cubic Fr2NaYF6 (francium sodium yttrium fluoride) (space group #225) / HSE / calculated smallest direct band-gap energy E_g,dir 8.48 eV / mass density 5.68 g cm⁻³ / formation energy with respect to competing phases -14 meV/atom